DFT results

HSE06 gives CsYHgF6 [P312] (+2% uniaxial strain along [0001], other dimensions held) a calculated electronic band gap of 5.42 eV.
AM05 predicts that LaNi2P2 [I4/mmm] (+1% biaxial strain in the (001) plane) has a D(E) averaged from about 0.2 eV below to about 0.2 eV above E_F of 0.375 states/eV per atom, a strain energy E_s of 2.292 meV atom⁻¹ and a direction-averaged in-plane stress σ_ip (positive for tension) of 2.473 GPa.
HSE06 gives Ti4Al3 [P6/mmm] a cell volume per atom of 16.1 Å^3/atom.
OFR2 gives ScBr2I [Cmcm] a cell volume per atom of 31.4 Å^3/atom.
vdW-DF3-opt1 gives cyclohexasulfur (S) (at 2 GPa) a calculated lowest direct bandgap of 1.672 eV.
HSE06 predicts that Ag3Al2La2Ni [P3m1] (remark: doubtful: it includes the strain energy of another functional's geometry) has an enthalpy of formation of -0.34 eV per atom.
HSE06 gives CsF5K2Rb2 [C2/m] (-3% uniaxial strain along [001], other dimensions held) a calculated lowest direct bandgap of 7.919 eV.
PBEsol predicts that As3In6NP2 [P3m1] (remark: without LO-TO splitting) has an ω_max(Γ) of 487 cm⁻¹.
EAM (force field) gives CuFe2Pd4Pt [Cmmm] (at 16 GPa) (remark: without LO-TO splitting) an ω_max(Γ) of 282 cm⁻¹.
PBEsol predicts that CCdN2 [R-3m] (+2.4% shear strain between [11-20] and [1-100]) (remark: without LO-TO splitting) has an ω_max(Γ) of 2044 cm⁻¹.
HSE06 predicts that Mg2O7V2 [C2/m] has an enthalpy of formation of -2.63 eV per atom. In the lab, Mg2O7V2 (phase not stated) shows a formation enthalpy of -2834.5 kJ/mol (298 K).
PET-MAD-S 1.6+D3(BJ) (machine-learned potential) gives AgCu2PS4 [Pmn21] (+0.8% uniaxial strain along [010]) a strain energy E_s of 0.220 meV atom⁻¹ and a uniaxial tensile stress (negative in compression) of 0.505 GPa.
LDA gives cubic double perovskite Ba2O6ScTa a cell volume per atom of 13.4 Å^3/atom.
r2SCAN+SOC gives CuPtSn2Sr [I-4m2] a D(E) averaged from about 0.2 eV below to about 0.2 eV above E_F of 0.446 states/eV per atom.
PET-MAD-S 1.6 (machine-learned potential) predicts that AlC2Mo4Zn [P-6m2] has a softest optical mode frequency at q = 0 (negative if unstable) of 71.28 cm⁻¹.
PET-OMat-S (machine-learned potential) gives CoCuPt8 [Cmmm] (remark: without LO-TO splitting) an ω_max(Γ) of 222 cm⁻¹.